First-principles data

rev-vdW-DF2 gives the reaction Ti(N(CH3)2)2Cl2* → Ti(N(CH3)2)2Cl* + Cl* on Al-terminated γ-TiAl(110) precovered with 17.5 Al per nm² (in-plane cell area 1.37 nm²) a length of the breaking Ti-Cl bond in the transition state of 2.96 Å, a ν_imag of the transition state (magnitude, slab frozen) of 94 cm⁻¹, a net charge on the adsorbate at the saddle point (Bader partitioning) of -1.50 e and a zero-point vibrational energy correction to the forward reaction barrier of -0.03 eV.